Calculated properties

crystal; system; method; remark; result
elementary step SiHCl3* → SiCl3* + H* on the F-precovered (5.1 per nm²) Si-terminated PtSi(011) surface, axes b < a < c; 1.58 nm² cell; harmonic transition-state theory on optB88-vdW//rev-vdW-DF2; "the same calculation in rev-vdW-DF2 missed its lab check on clean surfaces' barriers; may be too fast, as any rise to the separated fragments isn't counted"; "log10(k1/s⁻¹), forward step, T = 200 °C 2.8; log10(k1/s⁻¹), forward step, T = 300 °C 4.3; log10(k1/s⁻¹), forward step, T = 400 °C 5.4; log10 of the reactive sticking probability at 300 °C, assuming no blocking by the layer -8.0"
reaction Rh(hfac)(CO)2* + O* → Rh(CF3C(O)CC(CF3)O)(CO)2* + OH* on Rh(211) precovered with 5.6 O per nm²; 1.78 nm² cell, hfac: hexafluoroacetylacetonate; harmonic transition-state theory on r2SCAN+rVV10//rev-vdW-DF2; "the same calculation in rev-vdW-DF2 missed its lab check on clean surfaces' barriers; the layer rearranges into a higher form than its reference, and a lower one may exist; the slab's lower magnetic state isn't used; may be too fast, as any rise to the separated fragments isn't counted"; "log10(kf/s⁻¹) at 200 °C, per site at unit coverages -5.5; log10(kf/s⁻¹) at 300 °C, per site at unit coverages -2.2; log10(kf/s⁻¹) at 400 °C, per site at unit coverages 0.1"
decomposition of surface-bound MoO2Br2 to surface-bound MoOBr2 and O on Mo(110) with 10.7 coadsorbed Si atoms per nm²; 1.12 nm² cell; harmonic transition-state theory on optB88-vdW//rev-vdW-DF2; "the same calculation in rev-vdW-DF2 missed its lab check on clean surfaces' barriers; an adsorbed state may be short-lived; may be too fast, as any rise to the separated fragments isn't counted"; "log10(k1/s⁻¹), forward step, T = 200 °C 5.7; log10(k1/s⁻¹), forward step, T = 300 °C 7.0; log10(k1/s⁻¹), forward step, T = 400 °C 7.8"
SiI4* → SiI3* + I* on Si/Ti-terminated Ti5Si3(0001); -; harmonic transition-state theory on RPBE//rev-vdW-DF2; "the program warned about an electronic state; an earlier saddle may be higher; it probably has a faster way to split; no saddle, and the path may rise further"; "log10(k1/s⁻¹), forward step, T = 200 °C 12.3; log10(k1/s⁻¹), forward step, T = 300 °C 12.3; log10(k1/s⁻¹), forward step, T = 400 °C 12.3; log10 of the backward rate constant in site⁻¹ s⁻¹ at 300 °C and unit coverages -13.5; log10 of the reaction probability per gas-surface collision at 300 °C 0.0"